Simulation summary

SnGeSiN<sub>4</sub> [Pm] (biaxially strained by -3.6% in the (100) plane) was studied in PBE (remark: doubtful), where its direction-averaged hole mass m<sub>h</sub> (harmonic mean) equals 2.434 m_0. GaBN<sub>2</sub> [P3m1] was studied in LDA, where its direction-averaged hole mass m<sub>h</sub> (harmonic mean) equals 0.723 m_0. Li<sub>8</sub>MnO<sub>6</sub> [R-3] (at a pressure of 2.5 GPa) was studied in LDA, where its direction-averaged hole mass m<sub>h</sub> (harmonic mean) equals 3.673 m_0 and its maximum spin magnetic moment on a single atom equals 2.693 μ_B. HfTi<sub>3</sub>O<sub>8</sub> [Cmmm] (biaxially strained by +4.5% in the (010) plane) was studied in PBE, where its direction-averaged hole mass m<sub>h</sub> (harmonic mean) equals 2.518 m_0, its E<sub>strain</sub> equals 70.63 meV atom⁻¹ and its mean biaxial stress (tension positive) equals 20.71 GPa. GeSi<sub>5</sub>N<sub>8</sub> [I-4] (biaxially strained by +2% in the (110) plane) was studied in PBE (remark: doubtful), where its direction-averaged hole mass m<sub>h</sub> (harmonic mean) equals 1.299 m_0 and its E<sub>strain</sub> equals 12.36 meV atom⁻¹. Sr<sub>2</sub>ZrPbO<sub>6</sub> [Fm-3m] was studied in PBEsol (remark: doubtful), where its direction-averaged hole mass m<sub>h</sub> (harmonic mean) equals 1.253 m_0. Within PBE+D3, inverse spinel magnesium orthostannate [Imma] ([010]–[001] shear strain: +4.5%) (remark: doubtful) is found to have a direction-averaged hole mass m<sub>h</sub> (harmonic mean) of 2.362 m_0. Within LDA, HfSi<sub>5</sub>C<sub>6</sub> [P3m1] is found to have a direction-averaged hole mass m<sub>h</sub> (harmonic mean) of 0.837 m_0.